formula & symmetry & theory & calculated E$_g$ [eV] \\
\hline
orthorhombic NiW$_3$TaSi$_7$ & Pmm2, No. 25 & PBEsol+DMFT & 0.00 \\